We ran PBEsol on titanium at the tantalum position (Ti_Ta) in hexagonal tantalum diboride (site fraction 1/8) and found that its substitutional energy is -1.50 eV. When bismuth at the hafnium position (Bi_Hf) (site 1 of 2) in Hf2ZrTaS8 (P2/m, No. 10) (site fraction 1/4) is calculated with r²SCAN+D3(BJ)+SOC, the substitutional energy is 5.80 eV. When nitrogen at the oxygen position (N_O) in Sc6Al2O (Fm-3m, No. 225) (site fraction 1/4) is calculated with LDA (remark: doubtful: it includes the strain energy of another functional's geometry), the substitutional energy is 1.95 eV. When silver at the bismuth position (Ag_Bi) (next to 6 Cu) in AuCu5Sn4Bi2 (P3m1, No. 156) (site fraction 1/6) is calculated with MACE-MPA-0 (machine-learned potential), the substitutional energy is 0.47 eV. We ran PET-OMat-S (machine-learned potential) on copper at the gold position (Cu_Au) in AuF2 (gold difluoride) (Cmce, No. 64) (site fraction 1/8) (remark: doubtful: it includes the strain energy of another functional's geometry) and found that its substitutional energy is -1.68 eV. When sodium at the calcium position (Na_Ca) in CaAuIn2 (Cmcm, No. 63) (site fraction 1/8) is calculated with SevenNet-l3i5 (machine-learned potential), the substitutional energy is 0.96 eV. We ran PET-OMat-S (machine-learned potential) on phosphorus at the lead position (P_Pb) in clausthalite (lead selenide) (site fraction 1/16) and found that its substitutional energy is 1.84 eV. We ran MACE-MPA-0 (machine-learned potential) on Bi substituting for Si in WTi2C2Si (P63/mmc) (1 in 8) and found that its substitutional energy is 1.32 eV. When Pb substituting for In in HfAu2In (Fm-3m) (1 in 8) is calculated with r²SCAN, the substitutional energy is 1.34 eV. We ran PBEsol on chlorine at the oxygen position (Cl_O) (next to 2 Cd, 2 Mg and 2 Zn) in MgCdZn2O4 (Cmmm, No. 65) (site fraction 1/16) and found that its substitutional energy is 3.30 eV. We ran optPBE-vdW on gold at the zinc position (Au_Zn) (5-fold site) in Ba2MgZn3Ga4 (C222, No. 21) (site fraction 1/9) (remark: doubtful: it includes the strain energy of another functional's geometry) and found that its substitutional energy is -0.58 eV. We ran PET-OMat-S (machine-learned potential) on sulfur at the tellurium position (S_Te) (site 1 of 2) in Y8GeAs3Te4 (R-3m, No. 166) (site fraction 1/8) and found that its substitutional energy is -0.69 eV. When Ba substituting for Rb in Rb2VF4 (I4/mmm) (1 in 8) is calculated with TM (remark: doubtful: it includes the strain energy of another functional's geometry), the substitutional energy is -2.28 eV. When Se substituting for S (site 2 of 3) in K3HWOS4 (Pmn21) (1 in 16) is calculated with MS-B86bl (remark: doubtful: it includes the strain energy of another functional's geometry), the substitutional energy is 0.29 eV. We ran SCAN on aluminum at the cobalt position (Al_Co) in CoWP2 (P6_3/mmc, No. 194) (site fraction 1/8) (remark: doubtful: it includes the strain energy of another functional's geometry) and found that its substitutional energy is 1.41 eV. We ran r²SCAN on magnesium at the indium position (Mg_In) in ScIr2In (Fm-3m, No. 225) (site fraction 1/8) and found that its substitutional energy is -0.44 eV. We ran r²SCAN on chlorine at the sulfur position (Cl_S) (site 2 of 4) in wurtz-kesterite Ag2ZnSiS4 (site fraction 1/16) and found that its substitutional energy is 1.70 eV. We ran SevenNet-l3i5 (machine-learned potential) on cadmium at the antimony position (Cd_Sb) in Rh4Zn3Sb (I4/mmm, No. 139) (site fraction 1/4) and found that its substitutional energy is 0.52 eV. We ran r²SCAN+rVV10 on silver at the copper position (Ag_Cu) (site 2 of 2) in Cu3Zn (I4/mmm, No. 139) (site fraction 1/24) and found that its substitutional energy is 0.45 eV. When sulfur at the oxygen position (S_O) in PNO (Cc, No. 9) (site fraction 1/12) is calculated with LDA (remark: doubtful: it includes the strain energy of another functional's geometry), the substitutional energy is 3.68 eV. When scandium at the cobalt position (Sc_Co) in CoSn2 (cobalt distannide) (I4/mcm, No. 140) (site fraction 1/8) is calculated with r²SCAN, the substitutional energy is -0.63 eV. When manganese at the chromium position (Mn_Cr) in V3Cr (P4/mmm, No. 123) (site fraction 1/8) is calculated with r²SCAN, the substitutional energy is -0.50 eV. We ran r²SCAN on As substituting for S (next to 1 Mg and 3 Mn) in Mg2CrMn3S8 (R-3m) (1 in 16) and found that its substitutional energy is 1.46 eV. We ran PET-OMat-S (machine-learned potential) on Sr substituting for Ca in CaTi2O4 (Cmcm) (1 in 6) and found that its substitutional energy is 0.65 eV.